Calculated properties

Crystal; System; Functional; Remark; Mean I-In ICOHP (added I bonded to 2 In) [eV]; Mean I-In bond order ICOBI (added I bonded to 2 In)
initially bare InP(110), after adsorbing 10.9 I per nm²; 1.47 nm² cell; r2SCAN+rVV10; "a rebuilt layer, which a real surface needn't reach; from a provisional projection"; -2.89; 0.53